Computed values

- Ag4BeCl6 in Cc: r2SCAN+rVV10 volume 22 Å³/atom
- Ho1 Li1 O12 P4 in #15: r2SCAN shifted to the HSE06 gap refractive index at long wavelengths 1.61, electronic permittivity 2.58, refractive index at 589 nm 1.62, birefringence at long wavelengths 0.028, birefringence at 589 nm 0.028, Abbe number 82
- Cs3HgSn4 in Pmmn, 119Sn Mössbauer spectrum: r2SCAN meta-GGA mean isomer shift against CaSnO3 or SnO2 2.37 mm/s
- Ac1 S6 U1 Zr1 in #163: r2SCAN+rVV10 electrons per atom (filled shells, Ac 6d) 1.6, electrons per atom (filled shells, Ac 5f) 0.5, band centre from the valence band top (filled shells, Ac 5f) -2.91 eV, electrons per atom (filled shells, U 6d) 2.6, electrons per atom (filled shells, U 5f) 2.8, band centre from the valence band top (filled shells, U 5f) -0.91 eV